DFT results

LaYAl2O6 (P-3m1) by GGA-PBE => hole effective mass (harmonic mean over directions) 1.744 m0